NbSc3As4 in #194 by PBEsol => E_f -1.20 eV atom⁻¹
NiLa3 in #62 by PBEsol => E_f -0.16 eV atom⁻¹; vs experiment: formation enthalpy = -52.1 kJ/mol
Ti4N3 in I4/mmm by r2SCAN => E_f -1.74 eV atom⁻¹
Ge2Bi2Po3Te2 in #164 by r2SCAN+D4 => E_f -0.06 eV atom⁻¹